vacant O site with 2 additional F near the a-SiO2/a-InGaZnO4 interface (model #2), 0.5 Å into the amorphous SiO2 from interface 2
functional: HISS
remark: one site in one model; shallow levels aren't counted
stable charge across the gap of amorphous InGaZnO4: 0.00 e